DFT results

- amorphous indium gallium zinc oxide with an atomic ratio of In:Ga:Zn = 3:1:1, In atom (with a share of the trapped electrons; neighbours O at 2.12, 2.16, 2.18 and 2.44 Å; nearest metal Ga at 2.70 Å; 1.44 Å from the defect) at an O vacancy with one H 2.9 Å away (charge -1; as H on metal; the missing O was bonded to 2 In, 1 Ga and 1 Zn; the metals nearest to the vacant site are In at 1.4 Å, Ga at 1.7 Å, In at 2.5 Å, Zn at 2.5 Å and In at 3.6 Å): LAK on r²SCAN geometries (remark: such values missed their lab check, which had only other elements; a learned potential made the glass; metals trap two of the electrons, and in HSE06 such forms are almost never as stable as charge +1) quadrupole coupling C_Q of ¹¹⁵In -225 MHz, field-gradient asymmetry η 0.55
- an N vacancy with added 2 H near the interface of Al2O3 on GaN(0001), 1.5 Å into the GaN from interface 1, the Ga face, (0001), of GaN against Al2O3: HISS (remark: one site in one model; one charge is only metastable; the same calculation in HSE06 missed its lab check) transition level above valence band of GaN (-1/-2) 4.44 eV
- amorphous indium gallium zinc oxide with an atomic ratio of In:Ga:Zn = 1:2:1, O atom (bonded to 2 In and 1 Ga at 1.84 to 2.14 Å), defect-free, melt-quenched sample 8: r²SCAN with semicore states (remark: such values missed their lab check; a learned potential made the glass) quadrupole coupling C_Q of ¹⁷O 4.50 MHz
- bare m-HfO$_{2}$(001) surface, C atom (bonded to 3 H and Al; C-Al 1.98 Å) of intact adsorbed AlMe3, θ = 0.95 nm⁻²: r²SCAN+rVV10 (remark: the surface is metastable, as it has a lower form; at best metastable, as a reacted form is lower) shortest bond length C-H 1.09 Å, longest bond length C-H 1.10 Å, height above the adsorbate-free surface's top heavy atom 2.0 Å